{"compound": "LaSc2Al2", "space_group": "P4/mbm", "system": "(100) facet, 17.0 Å thick film", "method": "hybrid DFT (HSE06)", "theoretical E_gap [eV]": 0.00}
{"compound": "HfZrZn2", "space_group": "P4/mmm", "system": "Nb incorporated on the Zr sublattice, 1 of 8 replaced", "method": "hybrid DFT (HSE06)", "remark": "doubtful: it includes the strain energy of another functional's geometry", "substitution energy E_sub [eV]": 0.90}
{"compound": "Ba3ScSn2O9", "space_group": "P-3m1", "system": "C substituting for O (next to 2 Sn), 1 in 18", "method": "DFT (r2SCAN)", "lattice constant a [Å]": 5.923, "c lattice constant [Å]": 7.133, "⟨dNN⟩ (dopant site, 2-fold coordination) [Å]": 2.200, "atomic volume change ΔΩ/Ω0 [%]": 1.292}
{"compound": "YScSe2", "space_group": "P-3m1", "system": "(11-20) facet, 9.5 Å thick film", "method": "MS-PBEl", "surface energy γ [J/m²]": 0.85}